With r²SCAN, we obtain for an O atom (bonded to 1 Ga and 3 Zn; 3.79 Å from the defect) at an O vacancy with one H 3.9 Å away (charge -1; as H on metal; the missing O was bonded to 2 Ga and 2 Zn; the metals nearest to the vacant site are Ga at 1.4 Å, Ga at 1.7 Å, Ga at 2.1 Å, Ga at 3.0 Å and Ga at 3.6 Å) in amorphous gallium-zinc oxide (5:1 Ga:Zn) (remark: not checked against measurements; a learned potential made the glass; metals trap two of the electrons; without the cell's charged background, about 0.2 eV higher per unit of positive charge; with the core hole its sign may differ) an initial-state O 1s binding-energy shift (relative to its element's mean in the defect-free film) of -0.74 eV and an initial-state O 1s binding-energy shift (relative to the same atom without the defect) of -0.28 eV.